First-principles data

With RPBE//r2SCAN+rVV10, we obtain for the etch step *Ni + *Cl → NiCl(g) (the Ni is an adatom, and takes Cl from the terrace) on Ni(111) with 1.2 Cl per nm² on its terrace (0.83 nm² cell) (remark: not checked against measurements) an energy of reaction to the adsorbed products, desorption energy not included of 0.03 eV and a ΔEr to the lowest-energy adsorbed product found of -0.18 eV.
Calculations on the band of the Ge-H stretch of GeH bonded to three Ge (one mode per cell) at the reacting site after the step SiH3CH3(g) → SiH2CH3* + H* (at the two atoms of one dimer (bare Ge and bare Ge)) on clean (2 × 1) Ge(001) surface (2.6 nm² cell) with PBEsol (remark: not checked against measurements; the product may have lower forms) yield an infrared intensity per cell for polarization perpendicular to the surface of 19 km/mol.